1. (100) BaSrSi surface [No. 62], 16.8 Å film: HISS+SOC theoretical electronic band gap 0.53 eV
2. RuRh2Pt [P4mm], (110) surface, 7.6 Å film: DFT-PBEsol theoretical electronic band gap 0.00 eV
3. Y₄Ni₄Ga [No. 12]: DFT-HSE06 theoretical electronic band gap 0.00 eV
4. (112̄0) Zr₄InSiC₂ surface [No. 187], 8.3 Å film: DFT-HSE06 theoretical electronic band gap 0.00 eV
5. FeRhSe2 [P-4m2], sheet, 1 layer: r2SCAN+D3(BJ) theoretical electronic band gap 0.00 eV
6. (101) ordered Ba₁.₅Ca₀.₅Mg surface [No. 123], 8.2 Å film: DFT-HSE06 theoretical electronic band gap 0.00 eV
7. HgZn2S3 [Fdd2]: DFT-HSE06 theoretical electronic band gap 2.14 eV
8. (001) Mg₅ZnGa₆ surface [No. 71], 6.3 Å film: DFT-r2SCAN theoretical electronic band gap 0.00 eV
9. (010) Y₂BiSbO₈ surface [No. 65], 10.8 Å film: mTASK theoretical electronic band gap 1.50 eV
10. Hf4SiP [P4/mcc], (101) surface, 10.1 Å film: BLYP theoretical electronic band gap 0.00 eV
11. Ta₈Ru [No. 139]: DFT-HSE06 theoretical electronic band gap 0.00 eV
12. (112̄0) ZnInAsSe surface [No. 160], 12.5 Å film: HISS theoretical electronic band gap 2.05 eV